r²SCAN run on orthorhombic O₈SnV₃ (Immm) finished: mean V–neighbor distance (6 nearest neighbors) = 1.938 Å